Simulation summary

Calculations on Al4SbAs3 [P-43m] with the study of doping limits (r2SCAN+rVV10, against HSE06's band edges) yield a n-type doping limit below the conduction-band bottom of -0.89 eV and a p-type doping limit above the valence-band top of -0.35 eV.
Calculations on Ba5Sr3Ca8Si8 [Pm] with the study of doping limits (r2SCAN+rVV10, against HSE06's band edges) yield a n-type doping limit below the conduction-band bottom of -0.67 eV.
Calculations on Cs2RbTeF [Imma] with the study of doping limits (r2SCAN, against HSE06's band edges) yield a n-type doping limit below the conduction-band bottom of 0.15 eV.
With the study of doping limits (r2SCAN, against HSE06's band edges), we obtain for K2TaVN4 [Pbca] a n-type doping limit below the conduction-band bottom of -0.76 eV.